First-principles data

According to r2SCAN, SiO2 [P41212] (α-cristobalite structure, in shear on (001) along [010], other stresses relaxed) has a strain normal to the shear plane at 1.4% shear strain of 0.0 %, a strain normal to the shear plane at 2.4% shear strain of 0.0 %, a strain normal to the shear plane at 3% shear strain of 0.0 %, a strain normal to the shear plane at 3.5% shear strain of 0.0 %, a strain normal to the shear plane at 4.4% shear strain of 0.0 % and a strain normal to the shear plane at 5.2% shear strain of 0.0 %. At the r2SCAN level, RuSi [Pm-3m] (sheared along [1-10] on (110), cell otherwise free to relax) shows a strain normal to the shear plane at 1.4% shear strain of 0.0 %, a strain normal to the shear plane at 3.5% shear strain of 0.2 %, a strain normal to the shear plane at 7% shear strain of 0.7 % and a strain normal to the shear plane at 10.5% shear strain of 1.6 %. According to r2SCAN, an ordered alloy with In on 1 of 4 Ga sites in GaN [P63mc] (wurtzite, charge-neutral Ga3InN4 cell, space group P3m1, In occupying entire (0001) planes, (10-10)[-12-10] shear with all other stress components relaxed) has a strain normal to the shear plane at 21% shear strain of 2.7 %, a strain normal to the shear plane at 24.5% shear strain of 3.3 %, a strain normal to the shear plane at 28% shear strain of 3.9 %, a strain normal to the shear plane at 29.8% shear strain of 4.2 % and a strain normal to the shear plane at 31.5% shear strain of 4.4 %. At the r2SCAN level, AlAs [F-43m] (sheared along [1-10] on (110), cell otherwise free to relax) shows a strain normal to the shear plane at 42% shear strain of -9.2 %, a strain normal to the shear plane at 45.5% shear strain of -10.5 %, a strain normal to the shear plane at 49% shear strain of -11.8 % and a strain normal to the shear plane at 52.5% shear strain of -13.0 %. According to r2SCAN, Rh2Si [Pnma] (Co2Si-type phase, lattice parameters b < a < c, shear deformation in the (101)[010] system with relaxation of the other stresses) has a strain normal to the shear plane at 1.4% shear strain of 0.0 %, a strain normal to the shear plane at 3.5% shear strain of 0.2 %, a strain normal to the shear plane at 7% shear strain of 0.6 %, a strain normal to the shear plane at 10.5% shear strain of 1.6 %, a strain normal to the shear plane at 12.2% shear strain of 2.2 % and a strain normal to the shear plane at 14% shear strain of 2.9 %.